Simulation summary

Compound  System  Theory  Remark  Result
SiN(CH3)2 adsorbed on Si-terminated tetragonal MoSi2(112)  -  rev-vdW-DF2  some starts fell apart, so it may be short-lived  nearest-neighbour N_ads–Si_surf distance 1.91 angstrom; shortest bond between an Si atom of the adsorbate and an Si atom of the surface 2.40 angstrom; nearest-neighbour Si_ads–Mo_surf distance 2.73 angstrom; C–N bond length in the adsorbate 1.48 angstrom; N–Si bond length in the adsorbate 2.05 angstrom
In-doped Si$_{3}$Ge (P-4m2, 2.08% of Si sites substituted, 7.5×10²⁰ cm⁻³)  ordered alloy, periodic array of neutral dopants, site beside 2 Si and 2 Ge, at the undoped r2SCAN lattice, site symmetry mm2, no spin-orbit coupling  LAK on r²SCAN geometries  the same calculation in HSE06 missed its lab check; another form is close in energy, and other methods may prefer it  conductivity effective mass of the undoped host with the same number of holes in the rigid-band model 0.359 m_0; unscreened plasma frequency ħω_p (rigid-band model of the undoped host, same hole density) 1.70 eV
gaseous CFI  name: fluoroiodomethylene  PBE0-D3(BJ)//ωB97X-D3(BJ)  not checked against measurements  E(neutral) − E(anion) with both at the neutral equilibrium geometry 1.27 eV; AEA 1.69 eV; VDE (anion) 2.20 eV
clean Si(100)-p(2×2) with buckled dimers  C atom (in C3H9Si; bonded to 3 H and Si; one of 3 alike) of reacted SiMe3F (split into C3H9Si (on Si) and F (on Si)), at a coverage of 0.85/nm²  r²SCAN ΔSCF on r²SCAN+rVV10 geometries  not checked against measurements; other products may be lower  core-level C 1s binding-energy shift (relative to C bonded to 3 H and Si in gaseous SiMe3F) -1.06 eV; initial-state part of the C 1s shift (relative to C bonded to 3 H and Si in gaseous SiMe3F) 0.60 eV; final-state (screening) part of the C 1s shift (relative to C bonded to 3 H and Si in gaseous SiMe3F) -1.66 eV
gas-phase reaction e + SbOBr$_{3}$ → SbOBr$_{2}$⁺ + Br + 2e with rearrangement of the fragment ion  -  B2GP-PLYP-D3(BJ)//ωB97X-D3(BJ)  not checked against measurements  thermochemical onset at 0 K 10.99 eV
the aqueous reaction H2O2 + Si(OH)3(N(SiH3)2) → Si(OH)3(OOH) + SiH3(NHSiH3)  undissociated molecules at 1 mol/L in pure water, no explicit solvent  LC-ωPBE-D3(BJ)/SMD//B3LYP-D4  checked against only a few measurements  reaction free energy at 25 °C -8.1 kJ/mol
Ni(CH3N(CH3)CHCH(CH3)O)(dmap) adsorbed on Si-terminated NiSi2(111)  dmap: 1-dimethylamino-2-propoxide  rev-vdW-DF2  -  nearest-neighbour Ni_ads–Si_surf distance 2.20 angstrom; shortest bond between an Ni atom of the adsorbate and an Ni atom of the surface 2.55 angstrom; nearest-neighbour O_ads–Si_surf distance 1.68 angstrom; nearest-neighbour N_ads–Si_surf distance 2.05 angstrom; maximum C-C bond length within the adsorbate 1.54 angstrom; longest C-O bond length in the adsorbate 1.46 angstrom
baddeleyite (zirconium(IV) oxide)  substitutional tungsten on the zirconium site, total spin moment of 0 μB in the +2 charge state and 1 μB in the +1 charge state  HISS  such values missed their lab check  photon energy of vertical emission on electron capture at charge +2, if radiative 1.84 eV; vertical photoionisation energy for electron release from charge state +1 3.83 eV